DFT results

Crystal & Functional & Remark & Minimum adatom–Cu distance at the TS of the lowest-barrier hop [Å] & Adatom height at the transition state of the easiest hop, relative to the clean surface's outermost atom [Å] & net atomic charge from Bader analysis at the saddle of the easiest hop [e] & Adatom spin moment magnitude (Hirshfeld) at the lowest-barrier hopping saddle point [Bohr magnetons] \\
\hline
single W adatom on Cu(100) with both in-plane lattice constants reduced by 1.5% & r2SCAN+rVV10 & functionals disagree on its spin & 2.41 & 1.92 & 0.23 & 3.85 \\